{"formula": "Ag3Cd4", "sg": "Immm", "xc": "r2SCAN", "position of the reflectivity dip [nm]": 520, "R at the reflectance dip [%]": 70}
{"formula": "ZrIr4Sn6", "sg": "I-42m", "xc": "r2SCAN", "remark": "metallic, and in good metals electrons carry most of the heat", "ratio of bulk modulus to shear modulus": 2.57, "longitudinal wave velocity [km/s]": 4.38, "S-wave velocity V_S [km/s]": 2.22, "Debye-averaged speed of sound [km/s]": 2.48, "Debye temp. [K]": 268, "glass limit of κ_lat [W/m-K]": 0.64}
{"formula": "KOsCl6", "sg": "C2/c", "xc": "r2SCAN+rVV10", "maximum sphere-projected spin moment [μ_B]": 1.62, "ΔE (lowest non-altermagnetic order minus lowest altermagnetic order) [meV per magnetic atom]": -11}
{"formula": "Cs3RbSc2Br9", "sg": "P-3m1", "xc": "r2SCAN+rVV10", "site-resolved magnetic moment (Sc) [μ_B]": 0.35}
{"formula": "YCo(CN)6", "sg": "P63/mmc", "xc": "r2SCAN", "m_h* (ab plane) [m_0]": 9.5, "m*_h,∥c [m_0]": 2.2}
{"formula": "VMo3P2", "sg": "Immm", "xc": "r2SCAN", "shortest Mo–P distance [Å]": 2.34, "shortest V–P distance [Å]": 2.41, "shortest V–Mo distance [Å]": 2.55}
{"formula": "ZrSn2F8", "sg": "C2/m", "case": "tin-119 Mössbauer spectra", "xc": "r2SCAN+rVV10", "tin isomer shift referenced to SnO2 or CaSnO3 [mm/s]": 3.76, "Mössbauer quadrupole splitting of tin [mm/s]": 1.94, "V_zz(Sn) [×10²¹ V/m²]": -23.4, "Sn-site field-gradient asymmetry parameter": 0.17}
{"formula": "CsPbVBr6", "sg": "C2", "xc": "r2SCAN+U+rVV10", "E_f [eV/atom]": -1.23}
{"formula": "Ti4C2BiAs", "sg": "P-6m2", "xc": "r2SCAN", "V_zz(C) [×10²¹ V/m²]": 0.22, "C-site field-gradient asymmetry parameter": 0.00, "V_zz(Bi) [×10²¹ V/m²]": -63.0, "Bi-site field-gradient asymmetry parameter": 0.00, "absolute value of the nuclear quadrupole coupling constant of bismuth [MHz]": 643, "Bi NQR frequency ν_NQR (highest line) [MHz]": 107}
{"formula": "Ca2Zn5Si3", "sg": "P4mm", "xc": "r2SCAN", "reflectance at 450 nm [%]": 54, "reflectance at 550 nm [%]": 46, "reflectance at 633 nm [%]": 46, "reflectance at 650 nm [%]": 46}
{"formula": "Eu3(SeO3)2Cl2", "sg": "C2", "xc": "r2SCAN", "electron effective mass m_e* at 9° from the (001) normal [m_0]": 1.3, "electron effective mass in a direction tilted 9 degrees from the a axis [m_0]": 1.5, "b-axis electron effective mass [m_0]": 2.0}
{"formula": "ScTaRu2", "sg": "Pmma", "xc": "r2SCAN", "mean imaginary dielectric constant ε₂ due to interband transitions at wavelengths of 800 to 2500 nm": 27}
{"formula": "CuNbO3", "sg": "R-3", "xc": "r2SCAN", "ΔE(VB1–VB2) [eV]": 0.00}
{"formula": "ScMgRhGa", "sg": "F-43m", "xc": "r2SCAN", "n(Ga 4p) per atom summed over filled states": 2.9, "DOS-weighted average of E − E_F over occupied Ga 4p states [eV]": -2.70}
{"formula": "RbPd2Te3", "sg": "R-3m", "xc": "r2SCAN+rVV10", "n(Te 5p) per atom summed over filled states": 4.4, "centroid of the occupied Te 5p PDOS (E_VBM = 0) [eV]": -2.66}
{"formula": "Nb14MoPd", "sg": "P4/mmm", "xc": "r2SCAN", "electronic density of states at the Fermi level N(E_F) [per eV per atom]": 0.91}